Computed values

A Ga atom (neighbours O at 1.85, 1.87, 1.89 and 1.95 Å; nearest metal Zn at 3.12 Å; 3.78 Å from the defect) at an O vacancy (charge +2; the missing O was bonded to 3 In and 1 Ga; nearest metals In at 2.2 Å, Ga at 2.2 Å, In at 2.4 Å, In at 2.9 Å and Zn at 3.5 Å) in non-crystalline InGaZnO4 was studied in r2SCAN meta-GGA (remark: not checked against measurements; a learned potential made the glass; without the cell's charged background, about 0.2 eV higher per unit of positive charge; with the core hole its sign may differ), where its initial-state Ga 1s core-level shift (CLS) from the mean Ga binding energy in the defect-free film equals 0.90 eV and its initial-state Ga 1s core-level binding energy shift relative to the same atom in the defect-free structure equals 0.43 eV.